Computed values

* NiAs-type CrSb: GGA-PBE net spin moment 1.50 μB per atom
* SrTlMnO4 [P2_12_12_1, No. 19]: r²SCAN net spin moment 0.29 μB per atom
* Cu2CdGeO4 [P-3m1], on the lattice of Cu2PbGeO4: GGA-PBEsol net spin moment 0.09 μB per atom
* YCo2Pb2 [I4/mmm, No. 139]: GGA-PBE net spin moment 0.29 μB per atom
* TiVO4 [Pmn2_1, No. 31]: LDA net spin moment 0.17 μB per atom
* MnPtTe2 [Imm2, No. 44], (001) plane strained biaxially by +1.2%: GGA-PBE net spin moment 0.90 μB per atom
* YMn6Sn6 [P6/mmm, No. 191]: PW91 net spin moment 1.00 μB per atom
* SrCaFe4O8 [Imm2, No. 44]: r²SCAN net spin moment 0.00 μB per atom
* B2 MnAu [Pm-3m, No. 221]: RPBE net spin moment 0.00 μB per atom
* CrVO4 [Cmmm, No. 65], input structure in space group P2/m: rSCAN net spin moment 0.50 μB per atom
* NaLi2Cr6O12 [P-3]: PBE+U net spin moment 0.71 μB per atom
* Sr2CdFeO4 [I4/mmm], -1.6% biaxial strain in the (100) plane: BLYP net spin moment 0.35 μB per atom
* RbTiSSe [Pmm2, No. 25], using the KTiSSe cell parameters: GGA-PBE net spin moment 0.25 μB per atom
* NiCu [C2/m, No. 12]: GGA-PBEsol net spin moment 0.13 μB per atom
* CaCNi3 [Pm-3m]: GGA-PBE net spin moment 0.07 μB per atom
* Co2Si [Fm-3m], spins ferromagnetic: GGA-PBE net spin moment 0.17 μB per atom
* VHfSe2S2 [P3m1, No. 156]: rev-vdW-DF2 net spin moment 0.17 μB per atom
* WReTe4 [P-6m2, No. 187], at 0.5 GPa: optB86b-vdW net spin moment 0.08 μB per atom
* MnFeCoPd [Pmm2], on the lattice of MnFeCoNi: vdW-DF2 net spin moment 0.00 μB per atom
* Bi2RuFeO6 [R3, No. 146]: GGA-PBE net spin moment 0.54 μB per atom
* Gd2NCl2I [Pbcn, No. 60]: PBE+U net spin moment 0.00 μB per atom
* CaCu5-type LaCo5 [P6/mmm, No. 191]: LDA net spin moment 1.19 μB per atom; vs experimental value: saturation moment per atom = 1.21 μB
* Cr2TiS4 [C2/m, No. 12], uniaxial strain ε = -1% along [001]: GGA-PBEsol net spin moment 0.84 μB per atom
* HfCr3N4 [Pm-3m, No. 221]: GGA-PBE (remark: not the ground state) net spin moment 1.02 μB per atom
* Mn5CdSe [P4/mmm, No. 123], (001) plane strained biaxially by -0.8%: GGA-PBEsol net spin moment 0.00 μB per atom
* Mn5CuSb2 [I4/mcm]: GGA-PBE net spin moment 1.90 μB per atom
* K2NiO2 [I4/mmm, No. 139], (001) plane strained biaxially by -3%: r²SCAN net spin moment 0.40 μB per atom
* α-CoSO4: GGA-PBE net spin moment 0.50 μB per atom
* HfTiFe2H2 [Amm2, No. 38], (001) plane strained biaxially by +1.6%, remaining dimensions unchanged: GGA-PBE (remark: doubtful) net spin moment 0.09 μB per atom
* CaPbCrNbO6 [F-43m, No. 216], using the SrPbCrNbO6 cell parameters: GGA-PBEsol net spin moment 0.30 μB per atom
* ZrTi2NbO8 [P-1, No. 2]: r2SCAN+rVV10 net spin moment 0.08 μB per atom
* Cu2Sb-type Mn2Sb, uniaxially strained by +3% along [001], zero transverse strain: GGA-PBE net spin moment 0.00 μB per atom; vs experimental value: unstrained Mn2Sb (P4/nmm): saturation moment per atom = 0.627 μB (0 K, absolute saturation)